Computed values

Compound & Symmetry & Theory & E$_{ad}$ (intact CH$_4$, r2SCAN) [eV] \\
\hline
hexagonal NdIrIn(11$\bar{2}$1) surface & P$\bar{6}$2m, #189 & DFT-r2SCAN & -0.19 \\